First-principles data

Crystal; Space group; Functional; Formation energy from the elements [eV per atom]; experiment
Al2Y; I4/mmm, No. 139; optB88-vdW; -0.31; Al2Y (Fd-3m): formation enthalpy = -151 kJ/mol (298 K)